orthorhombic WGeSi (100) (Cmmm), 4.7 Å film
functional: vdW-DF2
remark: doubtful: it includes the strain energy of another functional's geometry
specific surface energy: 1.06 J m-2

pyrite-type platinum diphosphide (Pa-3)
functional: r2SCAN
calculated lowest direct bandgap: 1.764 eV

trigonal Mo2S3Se (P-3m1), neutral missing Mo atom (next to 6 S), 36-atom cell, from the pure elements
functional: PBE
remark: doubtful: it includes the strain energy of another functional's geometry
formation energy: 6.45 eV

tetragonal ZnCdO2 (P-4m2)
functional: vdW-DF
mean atomic volume: 15.1 A^3/atom

Zr2SnPbH6 (Amm2)
functional: PBE
average distance from Pb to its 2 nearest neighbors: 1.990 Å

cubic Y3HoN4 (Pm-3m)
functional: PBEsol
ΔH_mix relative to HoN (Fm-3m) and YN (Fm-3m): -1.997 meV per atom
Voigt-Reuss-Hill Poisson ratio ν_VRH: 0.200
longitudinal wave speed cL in a polycrystal: 6.885 km/s
speed of sound (shear waves, polycrystal): 4.218 km/s
ΘD (elastic): 572.5 K

monoclinic SnSSe (Cm), two-dimensional (2D) nanosheet, 2 layers
functional: PBE+D3(BJ)
cleavage energy Ecl: 0.37 J m-2

2H-molybdenum ditelluride
functional: LDA
effective mass of electrons: 0.43 m₀

monoclinic SnSi5 (P2/m), neutral antisite Sn on the Si sublattice (site 2 of 5), 24-atom cell, Sn-rich
functional: PBE
formation energy: 0.44 eV

orthorhombic Pt2GeSi (Pmma)
functional: PBE
enthalpy of formation: -0.46 eV/atom

trigonal Co2Cu (11-20) (P-3m1), 4.9 Å film
functional: MACE-MPA-0 (machine-learned potential)
specific surface energy: 2.15 J m-2

In3P2As (P3m1), neutral As vacancy, 24-atom cell, from the pure elements
functional: PBE
remark: doubtful
formation energy: 2.24 eV